Computed values

At the BEEF-vdW level, a Ni-for-Co substitution (Ni_Co) (site 1 of 2) in Co3MgO6 (C2/m) (on 1 of 9 sublattice sites) shows a density of states within about 0.4 eV of the Fermi energy of 0.679 states/eV per atom, a spin polarisation of the electronic states near the Fermi level of -30.45 %, a net spin magnetic moment per cell of 1.958 Bohr magnetons and a maximum local spin moment of 0.255 Bohr magnetons.
At the LDA level, the (100) surface plane of Cd3S5Zn2 (C2) (17.9-Å-thick slab) shows an ionization potential of 6.00 eV.
At the HSEsol level, the (010) surface plane of HKO (P2_1/c) (9.8-Å-thick slab) shows a theoretical minimum vertical band gap of 4.375 eV.
At the r²SCAN level, MnMoNi14 (P4/mmm) shows a unit-cell parameter a of 4.991 Å and a lattice constant c of 7.053 Å.
According to optB88-vdW, the (11-20) surface plane of C2GaTa4Zn (P-6m2) (7.7-Å-thick slab) has a density of states within about 0.2 eV of the Fermi energy of 0.539 states/eV per atom.
At the HSE12 level, the (100) surface plane of wurtzite-derived Mg2N3Sb (15.4-Å-thick slab) (remark: doubtful: it includes the strain energy of another functional's geometry) shows a γ_surf of 1.36 J m-2.
According to r²SCAN, GeO8SiZn4 (I-4) has an enthalpy of formation of -2.02 eV per atom.
According to HISS, a La-for-Sr substitution (La_Sr) in Rh2Sr3Zn (R-3c) (on 1 of 12 sublattice sites) has a density of states within about 0.4 eV of the Fermi energy of 0.361 states/eV per atom.